Simulation summary

1. single As vacancy near where Al₂O₃ meets the Ga-terminated (001) face of GaAs, 1.7 Å beneath interface 1 in GaAs, upper cation-terminated (001) GaAs–Al₂O₃ interface: HSE06 hybrid DFT (remark: one site in one model; the defect moves or rebonds away from this site; includes a wider rearrangement of the stack; this method missed its lab check) E(-1/-3) − E_V, with E_V of GaAs 1.05 eV